EuRh2 (Fd-3m), -2.4% biaxial strain in the (001) plane
functional: PBEsol+U
net spin moment: 2.2 μB per atom

ZnCdMnNbO<sub>6</sub> (P1, No. 1), ferromagnetic (010) planes stacked antiferromagnetically
functional: r2SCAN
net spin moment: 0.0 μB per atom

C4H12CuN2O4 (P21/c), at 1 GPa
functional: mTASK
remark: doubtful: the run may have ended in a false, metastable or unconverged electronic or spin state
net spin moment: 0.0 μB per atom

Ta<sub>3</sub>VMn<sub>4</sub>Co<sub>8</sub> (Pm-3m, No. 221)
functional: PBEsol
net spin moment: 1.4 μB per atom